Simulation summary

* hydroxylated α-cristobalite SiO2(101) (single silanols, 4.9 OH/nm²), band of the Si-O stretch of OH bonded to Si (mixed with the motion of the slab's own bonds; the higher in wavenumber of 2 such; 2 modes per cell) at the reacting site before the step O-HfCl3* + N2H4 → O-HfCl2(NHNH2)* + HCl (earlier: HfCl4 binds at O-H and loses Cl as HCl), 1.6 nm² cell: rev-vdW-DF2 mean length of the stretching bonds 1.629 Å